[RPBE] N at the fcc Cu Σ13 (510)[001] symmetric tilt boundary, 1 solute atom per 0.98 nm² (remark: the same calculation in r2SCAN missed its lab check): segregation energy from an interstitial site in bulk Cu (negative if bound) (most stable site) = -0.84 eV